Crystal	Space group	System	Theory	Remark	Result
In-Ga-Zn oxide (amorphous, 3:2:1 metal atomic ratio)	-	O atom (bonded to 3 In and 1 Zn; 2.54 Å from the defect) at interstitial H (charge -1; as a hydroxyl; nearest metals In at 2.4 Å, Zn at 2.4 Å, In at 2.5 Å, Ga at 2.6 Å and In at 3.1 Å)	r²SCAN	such values missed their lab check; a learned potential made the glass; metals trap two of the electrons, and in HSE06 such forms are almost never as stable as charge +1	electric quadrupole coupling constant C_Q of the O-17 nucleus 1.79 MHz; electric field gradient asymmetry parameter 0.66
interstitial Ag in a-SiCN:H with 21 at.% H	-	q = 0, average of the lowest-energy sites of the cells	HSE06 on r2SCAN geometries	not checked against measurements; the glass is a bond-switching model; charge or spin leaves the guest in some cells; the guest binds to a flaw of the glass in some cells; the glass settled further in some cells	formation energy with μ_Ag set to the energy of an isolated Ag atom -0.78 eV
GaAs (gallium monoarsenide)	-	O_As–As_Ga complex, charge 0, spin 1/2, about C3v symmetry, nucleus: Ga with 4 As at 2.45 to 2.49 Å, 6.82 Å from the atom with the most spin, mean of 6 alike	r2SCAN on HSE06 geometries	this charge is never the stable one; the cell is far too small for this state; the isotropic part lacks core polarization; in a test radical the isotropic part was over 25% off the all-electron value	gallium-69 contact hyperfine constant 116 MHz; anisotropic part (A∥ − a_iso)/2 of the ⁶⁹Ga hyperfine interaction 2.04 MHz
AlN (aluminium nitride)	-	S_N–Li_Al complex, net charge -1 e	r²SCAN	-	mean Bader charge per atom for 3 N atoms lying 2.4 Å from the defect center -2.34 e; mean Bader charge per atom for 3 Al atoms lying 2.8 Å from the defect center 2.37 e; Bader charge of one Al atom 2.9 Å from the defect center 2.40 e; Bader charge of one N atom 3.0 Å from the defect center -2.39 e; mean Bader charge per atom for 2 Al atoms lying 3.1 Å from the defect center 2.40 e; mean Bader charge per atom for 2 Al atoms lying 3.5 Å from the defect center 2.40 e
substitutionally doped 2H-WSe2 (P63/mmc, Te on Se, site fraction 6.25%, N_Te = 2.0×10²¹ cm⁻³)	-	layered crystal in bulk form, neutral dopant superlattice, r2SCAN+rVV10 cell parameters of the undoped host, SOC excluded	HSE06 on r2SCAN+rVV10 geometries	not checked against measurements	rms electron–impurity matrix element times supercell volume at momentum transfer 1.10 Å⁻¹, 0.03 eV from the band edge 13 eV Å³
In-Ga-Zn oxide (amorphous, 1:1:4 metal atomic ratio)	-	O atom (of a hydroxyl; neighbours Zn at 1.99 Å (which has 4 O), Ga at 2.01 Å (4 O), Zn at 2.25 Å (4 O); H at 0.992 Å; 0.99 Å from the defect) at interstitial H (charge +1; as a hydroxyl; nearest metals Zn at 2.4 Å, Ga at 2.4 Å, Zn at 2.6 Å, In at 2.7 Å and Ga at 3.3 Å), broadened by 1 eV, energy scale aligned to the experimental peak of ZnO	r2SCAN with half a core hole	such values missed their lab check; a learned potential made the glass; includes a lasting rearrangement of the glass	O K-edge absorption threshold (taken at a cross-section of 0.25 Mb) 533.99 eV; center of mass of the O K-edge XAS spectrum between 528 and 548 eV 540.21 eV; photon energy hν of the single maximum in the O K-edge photoabsorption cross-section 539.2 eV
gas-phase DEA reaction ReO2F3 + e⁻ → ReO2F2 + F⁻	-	-	CCSD(T)//ωB97X-D3(BJ)	not checked against measurements; some of this molecule's thresholds have a large triples correction	E_th (thermochemical, 0 K) 0.79 eV
amorphous In-Zn oxide (In:Zn = 2:1)	-	O atom (bonded to 1 In and 3 Zn; 3.44 Å from the defect) at an O vacancy (charge +2; the missing O was bonded to 4 In; nearest metals In at 2.4 Å, In at 2.5 Å, In at 2.5 Å, In at 2.7 Å and Zn at 3.5 Å)	HSE06 on r2SCAN geometries	such values missed their lab check; a learned potential made the glass	electric quadrupole coupling constant C_Q of the O-17 nucleus 2.63 MHz
h-boron nitride	-	Si_B–B_N complex, at the measured lattice, charge 0, spin 1/2, about Cs symmetry, nucleus: N with 3 B at 1.45 to 1.46 Å, 3.18 Å from the atom with the most spin	HSE06	-	site-projected net spin of p character (PAW sphere) 0.011 electrons
Sb at the (10-11)[1-210] symmetric tilt grain boundary in hcp Ru	-	one solute atom per 0.66 nm²	PBEsol	only its sign in r2SCAN was checked against measurements	change in ideal work of separation per segregant atom, Rice-Wang thermodynamic model, segregant at its most favourable site on either fracture surface (negative if embrittling) -2.95 eV
amorphous In-Ga-Zn oxide (In:Ga:Zn = 1:4:1)	-	Ga atom (bonded to 4 O; 3.26 Å from the defect) at an O vacancy holding one H (charge +1; as H on metal; the missing O was bonded to 1 In, 1 Ga and 2 Zn; nearest metals Zn at 1.9 Å, Zn at 1.9 Å, In at 2.2 Å, Ga at 2.5 Å and Ga at 3.6 Å)	LAK on r2SCAN geometries	such values missed their lab check; a learned potential made the glass	⁷¹Ga QCC (C_Q) -5.8 MHz
Ge4Se3S	P-1, No. 2	Mn_Ge, ordered alloy, Wyckoff position 2i with 1 S and 2 Se neighbors at an average distance of 2.53 Å	r2SCAN+rVV10 with HSE06 band edges	a further charge may be stable; this method missed its lab check	single stable charge state of the dopant 0.00 e
the reactant complex of the gas-phase protolysis MoO2(acac)2 + HCl → MoO2(acac)Cl + Hacac	-	singlet; Hacac: acetylacetone (enol), acac: acetylacetonate	ωB97M-V//ωB97X-D3(BJ)	not checked against measurements	ΔH_298 with respect to the isolated reactants -29.7 kJ/mol
Si2N2O in the amorphous state	-	reaction Si-N + CH3OH → Si-OCH3 + H-N of one molecule with one Si-N bond, single typical site: bond length 1.72 Å, Si under attack with 4 N neighbors, departing N with 3 Si neighbors and angles to the bond of 118° and 128°	r2SCAN on r2SCAN+rVV10 geometries	not checked against measurements; a learned potential made the glass	relative energy ΔE of the reactant complex (free gas + empty glass = 0) 3.18 eV
bare (110) surface of NiAl	-	ordered monolayer of the phosphonic acid C10H6F17O3P (R-PO(OH)2 → RPO3H* + ½ H2, R = 1H,1H,2H,2H-perfluorodecyl), coverage 2.89 molecules nm⁻², 1 per surface cell	r2SCAN+rVV10 on rev-vdW-DF2 geometries	not checked against measurements	monolayer formation energy per molecule from the uncoated substrate and the vapor (negative values favorable) -3.14 eV; substrate work function before coating 4.88 eV
cubic Y2O3	Ia-3	Al on Y's site next to Zr on Y's site, charge 0, spin 1/2, on the Y site with 6 O at a mean 2.28 Å and the Y site with 6 O at a mean 2.28 Å, about C1 symmetry, nucleus: Zr with 6 O at 2.01 to 2.23 Å, part of the defect, 6.01 Å from the atom with the most spin	PBEsol on HSE06 geometries	-	spin density integrated over the atom's Voronoi cell 0.001 electrons
tetragonal PbTiO3	P4mm	interstitial Pd	DD-RSH-CAM	a lower state may be missing; this method missed its lab check on levels	PL FWHM (300 K, hole capture, initial charge +1) 0.72 eV
Ga2O3 in the amorphous state	-	Ga atom (neighbours O at 1.87, 1.92, 1.94 and 2.09 Å; H at 1.78 Å; nearest metal Ga at 2.91 Å; 1.78 Å from the defect) at an O vacancy holding one H (charge +1; as H on metal; the missing O was bonded to 3 Ga; nearest metals Ga at 1.8 Å, Ga at 2.2 Å, Ga at 2.3 Å, Ga at 3.1 Å and Ga at 3.6 Å)	r2SCAN ΔSCF	not checked against measurements; a learned potential made the glass; without the cell's charged background, about 0.2 eV higher per unit of positive charge	gallium 2p core-level binding energy minus its mean value in the film without defects 0.34 eV
Si40C44H60 model of a-SiC:H at 42 at% H	-	reaction Si-C + CH3OH → Si-OCH3 + H-C of one molecule with one Si-C bond, at one 1.88 Å bond picked as typical, with the attacked Si bonded to 3 C and 1 Si, and the leaving C to 2 H and 2 Si at angles of 101°, 113° and 116° to the bond, at the transition state	r2SCAN+rVV10	the glass is a bond-switching model	Bader charge on the attacked Si atom 2.06 e; Bader charge on the leaving C atom -1.24 e; net Bader charge on the reacting molecule's O -1.32 e; Bader charge on the transferred H atom 0.52 e
a shorted capacitor of polar (Pca21) Hf0.5Zr0.5O2 (001) between Ti-ended TiN(111) electrodes	-	8 cation planes thick, ordered alloy, rock-salt TiN strained to fit the film, abrupt single-domain model, polarization counted from cubic fluorite, with La in place of all the outermost cations and 1/2 O removed for each outermost cation at its top interface, at the bottom electrode	r2SCAN+rVV10	this method missed its lab check; sensitive to spin; includes any change in the interface's bonding	change in electron Schottky barrier height on polarization reversal (P away from minus toward the electrode) 0.55 eV; effective charge-screening length l_eff 0.054 Å
Ni2Al3	P-3m1, No. 164	N bound to the Ni vacancy, N coordinated by 4 Al	r²SCAN	rough, from a coarse k-mesh	defect relaxation volume -0.9 Å3
bare Ta(110)	-	ordered monolayer of the amine C4H11N (R-NH2 → RNH2*, R = butyl), 3.72 molecules per nm², 2 per cell	rev-vdW-DF2	this kind of calculation missed its lab check; such changes were mostly too negative	ΔΦ -2.59 eV
silicon substituting for hafnium near the interface of amorphous HfO2 on amorphous In3GaZn2O8	-	0.2 Å into the amorphous In3GaZn2O8 from interface 1, at a site bonded to 6 O, Fermi level at the VBM of amorphous In3GaZn2O8, against Si and hcp Hf	HISS	one site in one model; includes a wider rearrangement of the stack; a hybrid's energy for a metal is a doubtful reference; not checked against measurements	formation energy of the 0 charge state 2.88 eV
dissociation of adsorbed WOF into adsorbed WF and O on F-covered, Si-terminated tetragonal WSi2(112) (9.6 F nm⁻²)	-	supercell area of 1.24 nm²	harmonic transition-state theory on optB88-vdW//rev-vdW-DF2	the same calculation in rev-vdW-DF2 missed its lab check on clean surfaces' barriers; the surface itself rearranges; the layer rearranges into a higher form than its reference, and a lower one may exist; the barrier may be too high, as the path starts above the reactants' lowest state; may include a further rebuilding of the surface	log10 of the forward rate constant in s⁻¹ at 200 °C -4.2; log10 of the forward rate constant in s⁻¹ at 300 °C -1.2; log10 of the forward rate constant in s⁻¹ at 400 °C 1.0
In-Ga-Zn oxide (amorphous, 3:1:2 metal atomic ratio)	-	O atom (bonded to 2 In and 2 Zn; 3.26 Å from the defect) at an O vacancy (charge 0; the missing O was bonded to 3 In and 1 Ga; nearest metals In at 1.9 Å, In at 2.1 Å, In at 2.3 Å, Ga at 2.9 Å and Zn at 3.3 Å)	HSE06 on r2SCAN geometries	such values missed their lab check; a learned potential made the glass	electric quadrupole coupling constant C_Q of the O-17 nucleus 1.78 MHz
Ca-Si co-doped h-BN-like Al0.75Sc0.25N (4.17% Ca, 4.17% Si of cation sites), constrained to be planar	-	fully relaxed Al32Sc12Si2Ca2N48 supercell, one special quasi-random structure	r2SCAN+rVV10	-	unit-cell volume per cation site 21.59 Å3; c/a ratio 1.248
the second intermediate in the aqueous cleavage of the Si-As bond of SiH2(OH)-AsH2 (a cluster model of arsenic-doped silicon) by OH⁻ with N(CH3)4⁺	-	3 further explicit waters, etchant at 1 mol/L, its parts already together, associative path; at this point: with the bond broken and a new group on the center	B3LYP-D4/C-PCM	-	interatomic distance r(Si-As) for the bond to the departing group 4.218 Å
4H-SiC	P63mc	C on Si's site next to F on C's site, 4H polytype, charge -3, on the Si site with 4 C at 1.89 to 1.90 Å, atom: C with 3 Si at 1.76 to 1.77 Å, 2.4 Å from the defect	r²SCAN	-	QTAIM atomic charge of C in the ground state -2.61 e; C Bader charge variation ΔQ with respect to the perfect lattice 0.12 e
hydroxylated monoclinic ZrO2 (-111) surface with terminal OH, bridging OH and H2O at 2.3, 2.3 and 2.3 nm⁻²	-	etch step HBr(g) → Br (on 1 Zr) + H (on 1 O) (HBr splitting its H-Br bond, starting over Zr and O), cell area 1.33 nm²	r2SCAN+rVV10	not checked against measurements	energy barrier from the adsorbed reactants to the transition state 0.07 eV; transition-state energy minus the sum of the isolated reactant energies -0.36 eV; activation energy of the reverse reaction 1.30 eV; overall reaction barrier, taken as the greatest climb from any state to one after it 0.07 eV
uncovered TiN(100)	-	gain peak (mostly the umbrella of CH3 bonded to Si) in the infrared difference spectrum (after less before, reacting groups only, field normal to the surface, 20 cm-1 line width) of the step SiMe3Cl → SiMe3* + Cl*, 1.2 nm² surface cell	r2SCAN+rVV10	not checked against measurements; the product may have lower forms	per-cell gain in infrared absorption intensity, given as that of one equally tall line 11 km/mol
hexagonal lanthanum sesquioxide	P-3m1, No. 164	Cr_La, spin magnetic moments of 2 and 3 μB in charge states +1 and 0, respectively	DD-r2SCAN	the host also self-traps holes; such values missed their lab check	PL FWHM (0 K, hole capture, initial charge 0) 0.60 eV
α-cristobalite SiO2(101) with 4.9 single silanols per nm²	-	band of the rock of CH2 bonded to C and N (mixed with the rock of CH3 bonded to C; the 2nd highest in wavenumber of 3 such; one mode per cell) at the reacting site after the step O-H* + Hf(NEt2)4 → O-Hf(NEt2)3* + HNEt2, 1.6 nm² cell	PBEsol	not checked against measurements; the product may have lower forms	out-of-plane IR intensity per cell 0.2 km/mol